Calculated properties

| Compound | System | Functional | Remark | Binding energy (positive if bound) relative to 2 separate atoms of interstitial H 2.8 Å into the amorphous SiO2 (Fermi level at the CBM of orthorhombic Hf0.5Zr0.5O2) [eV] |
|---|---|---|---|---|
| (V_O + 2H) defect near the interface of orthorhombic Hf₀.₅Zr₀.₅O₂(100) on an amorphous SiO₂ layer | a-SiO₂ side of interface 1, d = 1.9 Å | r2SCAN | one site in one model; not checked against measurements | 0.14 |